tetragonal SrCaLa2Au (P4/mmm) by SG4 -> volume 39.9 Å³/atom
tetragonal BaPtZn2Si (I4mm) by HSE -> density of states within about 0.2 eV of the Fermi level 0.333 states/eV per atom, shear modulus (Hill average) 29.11 GPa, Young's modulus (Hill average) 76.96 GPa, elastic constant C11 112.1 GPa, elastic constant C12 34.09 GPa, elastic constant C13 61.71 GPa
orthorhombic MgAl2Se4 (Cccm) by HSE -> computed smallest direct gap 2.493 eV
rhombohedral LaCuAuAg (R3m) by r²SCAN -> phonon-limited resistivity at 300 K 30.8 μΩ cm